Simulation summary

Task: estimate the perturbation theory (r2SCAN+U) result for CuAuO2 (P21/c) (temperature: 600, bands: hse06, carriers: holes, doping: 19).
Answer: ε∞ (AMSET input) 11.2

Task: estimate the perturbation theory (r2SCAN) result for Mg3CdSb8 (C222) (temperature: 900, bands: hse06, carriers: electrons, doping: 19).
Answer: ε∞ (AMSET input) 14.4

Task: estimate the perturbation theory (r2SCAN) result for Ag2ZnGeTe4 (Pc).
Answer: ε∞ (AMSET input) 10.5

Task: estimate the perturbation theory (r2SCAN) result for ordered CdSb0.5As0.5 (Pca21) (temperature: 600, bands: hse06, carriers: holes, doping: 19).
Answer: ε∞ (AMSET input) 19.4

Q: What does perturbation theory (r2SCAN) give for TlInSe2 (R-3m) (temperature: 600, bands: hse06, carriers: electrons, doping: 19)?
A: The ε∞ (AMSET input) is 11.0.

Q: What does perturbation theory (r2SCAN) give for Sn17Ge6 (I-43m) (temperature: 300, bands: hse06, carriers: holes, doping: 19)?
A: The ε∞ (AMSET input) is 16.4.

Q: What does perturbation theory (r2SCAN) give for Ga2GeTe2 (R3m) (temperature: 600, bands: hse06, carriers: electrons, doping: 19)?
A: The ε∞ (AMSET input) is 9.6.

Q: What does perturbation theory (r2SCAN) give for ordered Mg0.5Hg0.5As4 (P21) (temperature: 600, bands: hse06, carriers: electrons, doping: 19)?
A: The ε∞ (AMSET input) is 15.2.

Task: estimate the perturbation theory (r2SCAN) result for Ba3BiN (P63/mmc).
Answer: ε∞ (AMSET input) 9.7

Task: estimate the perturbation theory (r2SCAN) result for rutile GeO2 (P42/mnm) (temperature: 300, bands: hse06, carriers: electrons, doping: 19).
Answer: ε∞ (AMSET input) 4.0

Task: estimate the perturbation theory (r2SCAN+U) result for Ag3Cu8AuO6 (C2/m) (temperature: 600, bands: hse06, carriers: electrons, doping: 19).
Answer: ε∞ (AMSET input) 7.1

Q: What does perturbation theory (r2SCAN) give for Sn3Te2Se (Pnma) (temperature: 900, bands: hse06, carriers: electrons, doping: 19)?
A: The ε∞ (AMSET input) is 18.8.

Q: What does perturbation theory (r2SCAN) give for ZnSb2 (P21/c) (temperature: 900, bands: hse06, carriers: electrons, doping: 19)?
A: The ε∞ (AMSET input) is 14.0.

Q: What does perturbation theory (r2SCAN) give for NaHgCdInTe4 (I-4) (temperature: 600, bands: hse06, carriers: holes, doping: 19)?
A: The ε∞ (AMSET input) is 8.0.

Q: What does perturbation theory (r2SCAN) give for Ag2CdSnSe4 (Pc)?
A: The ε∞ (AMSET input) is 8.3.

Task: estimate the perturbation theory (r2SCAN) result for Ag2AuGe2Si3P6 (Cm).
Answer: ε∞ (AMSET input) 17.3

Task: estimate the perturbation theory (r2SCAN) result for ordered GeSiBr0.5Cl0.5 (P-3m1) (temperature: 300, bands: hse06, carriers: electrons, doping: 19).
Answer: ε∞ (AMSET input) 7.2

Task: estimate the perturbation theory (r2SCAN) result for Si2TeS (P1) (temperature: 900, bands: hse06, carriers: holes, doping: 19).
Answer: ε∞ (AMSET input) 8.4

Task: estimate the perturbation theory (r2SCAN) result for ordered W0.75Mo0.25Se2 (P-6m2).
Answer: ε∞ (AMSET input) 12.0

Task: estimate the perturbation theory (r2SCAN) result for LiHfZrIr2CuSn2 (R3m) (temperature: 600, bands: hse06, carriers: holes, doping: 19).
Answer: ε∞ (AMSET input) 20.0

Task: estimate the perturbation theory (r2SCAN) result for cinnabar-type HgTe (temperature: 300, bands: hse06, carriers: electrons, doping: 19).
Answer: ε∞ (AMSET input) 14.4

Task: estimate the perturbation theory (r2SCAN) result for MgAs4 (P41212) (temperature: 300, bands: hse06, carriers: holes, doping: 19).
Answer: ε∞ (AMSET input) 11.2

Q: What does perturbation theory (r2SCAN) give for ScTeS (P-1) (temperature: 600, bands: hse06, carriers: holes, doping: 19)?
A: The ε∞ (AMSET input) is 13.7.

Q: What does perturbation theory (r2SCAN) give for Ir2Si3S3 (R-3) (temperature: 900, bands: hse06, carriers: holes, doping: 19)?
A: The ε∞ (AMSET input) is 10.6.

Q: What does perturbation theory (r2SCAN+U) give for Mg6NiO8 (Fm-3m)?
A: The ε∞ (AMSET input) is 3.7.

Task: estimate the perturbation theory (r2SCAN) result for InSbS (C2/m).
Answer: ε∞ (AMSET input) 8.2

Task: estimate the perturbation theory (r2SCAN) result for K2PbUO6 (Fm-3m) (temperature: 900, bands: hse06, carriers: electrons, doping: 19).
Answer: ε∞ (AMSET input) 5.1

Q: What does perturbation theory (r2SCAN) give for PbGa4Ge3Sb4O24 (Pmm2) (temperature: 300, bands: hse06, carriers: electrons, doping: 19)?
A: The ε∞ (AMSET input) is 4.3.

Task: estimate the perturbation theory (r2SCAN) result for SrThN2 (R-3m) (temperature: 600, bands: hse06, carriers: holes, doping: 19).
Answer: ε∞ (AMSET input) 6.9

Task: estimate the perturbation theory (r2SCAN) result for In4AsP3 (P-43m).
Answer: ε∞ (AMSET input) 10.3

Q: What does perturbation theory (r2SCAN) give for Ba2AuP (Fm-3m) (temperature: 600, bands: hse06, carriers: holes, doping: 19)?
A: The ε∞ (AMSET input) is 14.9.

Task: estimate the perturbation theory (r2SCAN) result for NaAgSb2 (P212121).
Answer: ε∞ (AMSET input) 15.7